Computed values

Cu6Hg3As4S12 (space group R3)
functional: r²SCAN
conduction-band effective mass: 0.12 mₑ

Mg4SSeTe2 (space group Amm2, orthorhombic)
functional: r²SCAN+rVV10
conduction-band effective mass: 0.25 mₑ

strontium hafnium sulfide (space group P4mm, tetragonal)
functional: PBEsol
conduction-band effective mass: 0.23 mₑ

La2YAl3O9 (space group P4/mmm, tetragonal)
functional: PBE
conduction-band effective mass: 0.56 mₑ

ordered W0.5Mo0.5Se2, atomically thin sheet, biaxially strained in plane by +2%
functional: PW91
conduction-band effective mass: 0.40 mₑ

Ce2CdHgO6 (space group R32), +1.2% biaxial strain in the (11-20) plane
functional: PBEsol
conduction-band effective mass: 2.55 mₑ

ordered In0.5Al0.5P (space group Pmn2_1, orthorhombic)
functional: RPBE+D3
conduction-band effective mass: 0.21 mₑ

InAlO3 (space group C2/m, monoclinic), uniaxial strain ε = +1.5% along [001]
functional: PBEsol
conduction-band effective mass: 0.28 mₑ

Bi2OSI2 (space group P-4m2, tetragonal)
functional: LDA
conduction-band effective mass: 0.19 mₑ

Zr2TiGeO8 (space group Cm, monoclinic), +3% biaxial strain in (100), no Poisson relaxation
functional: PBEsol
conduction-band effective mass: 1.37 mₑ

CdPbSSe (space group R3m, rhombohedral)
functional: PBE
conduction-band effective mass: 0.22 mₑ

layered perovskite Li2SrTa2O7 (space group I4/mmm, tetragonal), uniaxial strain ε = +1.5% along [001]
functional: PBE
conduction-band effective mass: 0.43 mₑ